{"formula": "CuS14TlZn12", "sg": "R3", "xc": "r2SCANh", "calculated band gap [eV]": 1.65}
{"formula": "TiGe2O6", "sg": "P42/mnm", "xc": "DFT-r2SCAN", "calculated band gap [eV]": 1.94}
{"formula": "F2HfN8Y8", "sg": "C2/m", "xc": "r2SCAN+rVV10", "calculated band gap [eV]": 0.00}
{"formula": "siliceous ferrierite (O2Si)", "sg": "Immm", "xc": "DFT-HSE06", "calculated band gap [eV]": 7.49, "lab value": "O2Si (phase not stated): band gap 9.0 eV (indirect)"}
{"formula": "LiN5Ta3Ti", "sg": "Pmm2", "xc": "DFT-r2SCAN", "calculated band gap [eV]": 0.00}
{"formula": "BiS2Tl", "sg": "R-3m", "xc": "r2SCAN+rVV10", "calculated band gap [eV]": 0.62, "lab value": "band gap 0.4 eV"}
{"formula": "BiMg2O6V", "sg": "Cmcm", "xc": "DFT-HSE06", "calculated band gap [eV]": 4.69}
{"formula": "CDy2F2", "sg": "P-3m1", "xc": "DFT-HSE06", "remark": "4f levels left out", "calculated band gap [eV]": 1.87}
{"formula": "Be7Li8O12Zn", "sg": "P1", "xc": "DFT-HSE06", "calculated band gap [eV]": 6.62}
{"formula": "Ba3Ge2Te6", "sg": "R-3c", "xc": "DFT-HSE06", "calculated band gap [eV]": 1.89}
{"formula": "AcO4Ta", "sg": "Cmc21", "xc": "DFT-HSE06", "calculated band gap [eV]": 4.87}
{"formula": "I2Ir3Sn4", "sg": "P-3m1", "xc": "DFT-r2SCAN", "calculated band gap [eV]": 0.00}
{"formula": "K2MgGeS4", "sg": "Fddd", "xc": "r2SCAN+rVV10", "calculated band gap [eV]": 3.26}
{"formula": "Bi2O4Zn", "sg": "P21/c", "xc": "DFT-HSE06", "calculated band gap [eV]": 3.80}
{"formula": "In17Mo2O36PaTc", "sg": "P1", "xc": "DFT-HSE06", "calculated band gap [eV]": 2.11}
{"formula": "BaCs8Ni5Te10", "sg": "Cm", "xc": "DFT-HSE06", "calculated band gap [eV]": 1.56}
{"formula": "Mg11Sc4Si", "sg": "P-6m2", "xc": "DFT-r2SCAN", "calculated band gap [eV]": 0.00}
{"formula": "Ba2F5LaN2O2Si2", "sg": "I-4", "xc": "DFT-r2SCAN", "calculated band gap [eV]": 1.25}
{"formula": "Hf4InN", "sg": "P2/m", "xc": "DFT-HSE06", "calculated band gap [eV]": 0.00}
{"formula": "In18GeSb6S35", "sg": "Pm", "xc": "HSEsol", "calculated band gap [eV]": 0.52}
{"formula": "As4NiSi2Sn", "sg": "I-42m", "xc": "HSE06+D3", "calculated band gap [eV]": 0.00}
{"formula": "YAuO2", "sg": "P63/mmc", "xc": "DFT-r2SCAN", "calculated band gap [eV]": 3.07}
{"formula": "As23Ga23Sn2", "sg": "Pmm2", "xc": "DFT-HSE06", "calculated band gap [eV]": 0.65}
{"formula": "LaS3Sb4Sc4Sr2", "sg": "I4/mmm", "xc": "DFT-r2SCAN", "calculated band gap [eV]": 0.00}
{"formula": "Al2CaO6Th", "sg": "R32", "xc": "DFT-HSE06", "calculated band gap [eV]": 6.53}
{"formula": "BeO2Zn", "sg": "Pna21", "xc": "DD-RSH-CAM with spin-orbit coupling", "calculated band gap [eV]": 6.51}
{"formula": "GaO9V3", "sg": "C2/c", "xc": "an optimally tuned hybrid with spin-orbit coupling", "calculated band gap [eV]": 4.59}
{"formula": "B17PN18", "sg": "P3m1", "xc": "DD-RSH-CAM", "calculated band gap [eV]": 5.24}
{"formula": "NaSi13C12H9", "sg": "P1", "xc": "evGW0", "calculated band gap [eV]": 4.60}
{"formula": "CaLiN", "sg": "Pnma", "xc": "DFT-HSE06", "calculated band gap [eV]": 2.42}
{"formula": "Ba2NdO6Sb", "sg": "R-3", "xc": "DFT-HSE06", "remark": "4f levels left out", "calculated band gap [eV]": 5.73}
{"formula": "Se4SnTe8Zn11", "sg": "P1", "xc": "DD-r2SCANH with spin-orbit coupling", "calculated band gap [eV]": 1.96}